{"formula": "tetragonal Ca2HFCl2", "sg": "P-4m2", "xc": "DFT (PBEsol)", "volume [Å³ per atom]": 16.4}